r2SCAN gives La3Th2UN6 in C2/m a calculated band gap with spin-orbit coupling of 0.00 eV.

r2SCAN predicts that Co2Pt in C2/m has a calculated band gap with spin-orbit coupling of 0.00 eV.

r2SCAN predicts that trigonal Sc₂Au₃Al in P3̄m1, trigonal has a calculated band gap with spin-orbit coupling of 0.00 eV.

r2SCAN gives monoclinic Sr₂Au₂Al in C2/m, monoclinic a calculated band gap with spin-orbit coupling of 0.00 eV.

r2SCAN predicts that tetragonal SrPt₂GaGe in P4/nmm, tetragonal has a calculated band gap with spin-orbit coupling of 0.00 eV.

HSE06 predicts that orthorhombic SrO₂ in Pnma, orthorhombic has a calculated band gap with spin-orbit coupling of 4.25 eV.

r2SCAN gives monoclinic CoNiPt in P2₁/m, monoclinic a calculated band gap with spin-orbit coupling of 0.00 eV.

r2SCAN predicts that tetragonal SrPt₃As in P4mm, tetragonal has a calculated band gap with spin-orbit coupling of 0.00 eV.

r2SCAN predicts that hexagonal Hf₃NiPd₂Ga₃ in P6̄, hexagonal has a calculated band gap with spin-orbit coupling of 0.00 eV.

r2SCAN predicts that cubic Li₂CdSn in F4̄3m, cubic has a calculated band gap with spin-orbit coupling of 0.00 eV.

r2SCAN predicts that triclinic La₈RuAu₂C in P1̄, triclinic has a calculated band gap with spin-orbit coupling of 0.00 eV.

HSE06 gives orthorhombic Au₂InSb in Amm2, orthorhombic a calculated band gap with spin-orbit coupling of 0.00 eV.